{"compound": "amorphous InGaZnO4 cooled from the melt at 3 K/ps", "system": "O atom (bonded to 3 Ga; 3.21 Å from the defect) at an O vacancy holding one H (charge +1; as H on metal; the missing O was bonded to 2 In and 1 Zn; nearest metals Zn at 2.1 Å, In at 2.1 Å, In at 2.1 Å, Ga at 3.0 Å and Zn at 3.5 Å)", "method": "HSE06 on r²SCAN geometries", "remark": "such values missed their lab check; a learned potential made the glass", "quadrupole coupling C_Q of ¹⁷O [MHz]": 6.38}